Computed values

DFT (r2SCAN) gives Na2GeIrO6 in P21/c a bulk modulus of 170 GPa.
r2SCAN+rVV10 gives Sn3O5Te in P2/m a formation energy of -1.6 eV/atom.
r2SCAN+rVV10 predicts that SnSb2O7 in P21/c has a volume of 12 Å³/atom.
DFT (r2SCAN) gives Li6Mn2ON2S in Pc a density of 2.76 g/cm³, an energy above competing phases of 77 meV/atom and a cohesive energy of 3.70 eV/atom.
r2SCAN+U gives CoRuO4 in I41md a formation energy of -1.1 eV/atom.
DFT (r2SCAN) predicts that ScZr2Be3Si3 in P-62m has a shear modulus of 114 GPa and a Young's modulus of 265 GPa.
DFT (r2SCAN) predicts that Sr2Sc2O5 in Pnna has a volume of 14 Å³/atom.
r2SCAN+U predicts that Cs4Li2Cu5GaF24 in P2/m (remark: the magnetic order is undecided) has a largest atomic moment of 1.21 μB, a magnetisation of 0.04 T and a lead of parallel spins over the best other order of -64 meV per magnetic atom.
DFT (r2SCAN) predicts that YCo3Ti2N4 in Amm2 (remark: the magnetic order is undecided) has a largest atomic moment of 2.35 μB, a magnetisation of 0.65 T, a size of the spin polarisation at Fermi level of 55 % and a lead of parallel spins over the best other order of 0.0 meV per magnetic atom.
DFT (r2SCAN) gives a La3Ni26(10-13) slab in P-3m1 a surface energy of 2.0 J/m2.
DFT (r2SCAN) gives BaMnSbSe4 in P4/nbm a density of 4.76 g/cm³.
DFT (r2SCAN) predicts that Ti3OsIr in Cmcm has a formation energy of -0.8 eV/atom.
hybrid DFT (HSE06) predicts that BeB2C4 in Cm has a theoretical least direct gap of 1.12 eV.
DFT (r2SCAN) gives the (131) surface of Hf2Ta2HgSi in F222 a surface energy of 2.1 J/m2.
Boltzmann equation in PET-MAD, on a structure that the potential relaxed and DFT didn't predicts that chalcopyrite ZnGeSb2 in I-42d (temperature: 300) has a mean lattice thermal conductivity at 300 K by the Boltzmann equation in a learned potential of 17.71 W/(m K), a lattice thermal conductivity in its best direction at 300 K by the Boltzmann equation in a learned potential of 17.94 W/(m K), a lattice thermal conductivity in its worst direction at 300 K by the Boltzmann equation in a learned potential of 17.23 W/(m K), a ratio of the best direction's lattice thermal conductivity to the worst's at 300 K by the Boltzmann equation in a learned potential of 1.04, a mean lattice thermal conductivity with one isotope of each element at 300 K by the Boltzmann equation in a learned potential of 18.13 W/(m K) and a mean width of the phonons, as a share of their frequency, at 300 K by the Boltzmann equation in a learned potential of 0.64 %.
DFT (r2SCAN) predicts that Gd2Si2O7 in P21/c (remark: not an altermagnet, but too close in energy to one to be ranked) has a spin polarisation of a current along its best direction of 0.00 %, a largest altermagnetic splitting of 0.00 eV and a mean altermagnetic splitting of 0.000 eV.
DFT (r2SCAN) predicts that Ti3Fe3GaGe2 in P-62m has a volume of 14 Å³/atom.
r2SCAN+rVV10 gives an anti-K2NiF4-type Ba4As2O(110) slab (alternative slab cut) (remark: may be polar) a surface energy of 1.0 J/m2.
hybrid DFT (HSE06) predicts that Li2NbN2F in P-3m1 has a theoretical least direct gap of 2.39 eV, a density of 4.34 g/cm³ and an energy above competing phases of 47 meV/atom.
DFT (r2SCAN) gives Zr2VMn3 in P63/mmc a shear modulus of 62 GPa and a Young's modulus of 148 GPa.
DFT (r2SCAN) predicts that Sr3O2 in Fddd has a net magnetic moment of 0.0 μB/atom.
r2SCAN+U gives ilmenite-type MnVO3 in P-1 a bulk modulus of 167 GPa.
HSEsol predicts that Cs3Au3Bi2 in R-3m has a formation energy of -0.4 eV/atom.
hybrid DFT (HSE06) gives LiAlH4 in Pnma a theoretical least direct gap of 5.84 eV.